CdSb2S3I2 (C2/m)
functional: r2SCAN+rVV10
calculated isolated monolayer bandgap: 1.28 eV